Calculated properties

| Compound | Case | Theory | Remark | Result |
|---|---|---|---|---|
| the gas-phase reaction P(tBu)Cl2 → PCl2 + tBu | - | a collision-limit estimate on PBE0-D3(BJ) | not checked against measurements | log10 of the upper limit to the high-pressure-limit rate constant (s⁻¹) at 200 °C -7.6; log10 of the upper limit to the high-pressure-limit rate constant (s⁻¹) at 300 °C -2.8; log10 of the upper limit to the high-pressure-limit rate constant (s⁻¹) at 400 °C 0.6 |
| an adlayer of dmbd on Al-terminated RuAl(100) | 1.07 nm² cell, dmbd: 2,3-dimethylbutadiene | optB88-vdW//rev-vdW-DF2 | not checked against measurements; a forced packing, past saturation | average adsorption energy per adsorbate at a coverage of 3.7 nm⁻² (negative if bound) -1.11 eV; average adsorption energy per adsorbate at a coverage of 4.7 nm⁻² (negative if bound) -0.62 eV |